First-principles data

| Crystal | System | Method | Remark | Lower limit of the decadic logarithm of the Cu(111)/H-terminated SiC uptake rate ratio at 150 °C | Lower limit of the decadic logarithm of the Cu(111)/H-terminated SiC uptake rate ratio at 250 °C | Lower limit of the decadic logarithm of the Cu(111)/H-terminated SiC uptake rate ratio at 350 °C | Upper estimate of the decadic logarithm of the uptake-rate ratio of Cu(111) to H-terminated SiC at 150 °C | Upper estimate of the decadic logarithm of the uptake-rate ratio of Cu(111) to H-terminated SiC at 250 °C | Upper estimate of the decadic logarithm of the uptake-rate ratio of Cu(111) to H-terminated SiC at 350 °C |
|---|---|---|---|---|---|---|---|---|---|
| bare Cu(111) versus 4H-SiC(0001), with one H on each top Si atom | initial uptake of methoxo(methyl)bis(methylcyclopentadienyl)hafnium with no inhibitor, under 10 Pa of precursor | transition-state theory on r2SCAN+rVV10 (no better than guessing on published processes) | this method missed its lab check on sticking probabilities; first steps on ideal surfaces, not a film's selectivity; the limits are for a further step that takes 1 s or no time; this approach missed its lab check on selectivity; uptake on Cu(111) may be too high; uptake on H-terminated SiC may be too low | 23.5 | 18.5 | 15.4 | 28.6 | 23.6 | 19.7 |